Simulation summary

gaseous TeEtCl, name: chloro(ethyl)tellurium
functional: PBE0-D3(BJ)//ωB97X-D3(BJ)
remark: not checked against measurements
VIE: 8.18 eV
first adiabatic ionization energy: 8.12 eV
VEA: 0.46 eV
adiabatic electron affinity: 1.50 eV
vertical electron detachment energy of the anion: 2.52 eV

cubic gallium(III) arsenide, arsenic vacancy (V_As), charge 0, spin 1/2, about Cs symmetry
functional: HSE06
remark: this charge is never the stable one
total arsenic spin population: 0.33 electrons
total gallium spin population: 0.67 electrons

Ruddlesden-Popper Sr3Ti2O7, (001) film at +2% biaxial strain, space group Fmm2
functional: HSE06 on r2SCAN+rVV10 geometries
remark: not checked against measurements; functionals give different space groups
theoretical E_gap: 3.5 eV

gaseous MoCp2Me, name: bis(cyclopentadienyl)(methyl)molybdenum
functional: binary-encounter-Bethe (BEB) theory on Hartree-Fock orbitals with an ωB97M-V threshold
remark: not checked against measurements; Hartree-Fock's electronic state may differ from DFT's
total electron-impact ionization cross section at 50 eV: 29.1 Å²
total electron-impact ionization cross section at 70 eV: 30.5 Å²
total electron-impact ionization cross section at 100 eV: 29.5 Å²
total electron-impact ionization cross section at 200 eV: 23.3 Å²
total electron-impact ionization cross section at 500 eV: 13.6 Å²
total electron-impact ionization cross section at 1000 eV: 8.24 Å²

dehydrated amorphous SiO₂ surface exposing strained silicon atoms and bearing 1.4 free OH groups per square nanometer, C atom (bonded to 3 H and Hf) of intact adsorbed Hf(MeCp)2Me(OMe), coverage 0.69 per nm²
functional: r2SCAN ΔSCF on r2SCAN+rVV10 geometries
remark: its lab check passed, but had no case like this; one small patch, and a learned potential made the glass; the surface is metastable, as it has a lower form
C 1s binding energy (referenced to the vacuum level of the adsorbate-free surface, calibrated to one measured line): 288.16 eV

reaction SiCH3* → CH3* + Si* on Si-terminated MnP-type RhSi(011) (axes b < a < c)
functional: harmonic transition-state theory on r2SCAN+rVV10//rev-vdW-DF2
remark: the same calculation in rev-vdW-DF2 missed its lab check on barriers
log10 of the forward rate constant in s⁻¹ at 200 °C: 1.2
log10 of the forward rate constant in s⁻¹ at 300 °C: 3.1
log10 of the forward rate constant in s⁻¹ at 400 °C: 4.5
log10(k_rev/s⁻¹) at 300 °C, per site at unit coverages: 1.5

H/Si(110) (1 H on each first-layer Si), reaction SiH4 → SiH3* + H* (opening one of the surface's Si-Si bonds), 1.25 nm² cell
functional: r2SCAN+rVV10
remark: not checked against measurements
adsorbed-product state energy with respect to the isolated reactants: 0.90 eV

Ge(SiH₃)₃⁻ formation through loss of neutral SiH₃ in DEA to gaseous Ge(SiH₃)₄
functional: ωB97M-V//ωB97X-D3(BJ)
remark: not checked against measurements
thermodynamic threshold (T = 0 K): 0.43 eV